Computed values

r2SCAN+rVV10 gives the Al$_{4}$NiPtIr$_{2}$(110) surface (space group P4mm, tetragonal) (10.4 Å thick) a computed energy gap of 0.0 eV.
PBEsol+D3(BJ) predicts that neutral antisite Mg on the Al sublattice (MgAl) in AlMg$_{2}$NaS$_{4}$ (space group I-42m, tetragonal) (64-atom simulation cell) has a total spin magnetic moment of the cell of 0.996 μB and a largest single-site spin moment (m$_{max}$) of 0.100 μB.
SCAN+rVV10 predicts that a neutral Cd vacancy defect (VCd) in SnCdK$_{2}$ (space group Cmcm, orthorhombic) (32 atoms per supercell, pure elements as reference) (remark: doubtful: it includes the strain energy of another functional's geometry) has a defect formation enthalpy ΔH$_{f}$ of 1.4 eV.
hybrid DFT (HSE06) gives the Ga$_{4}$Co$_{2}$RuY(10-10) surface (space group R-3m, rhombohedral) (4.7 Å thick) a computed energy gap of 0.0 eV.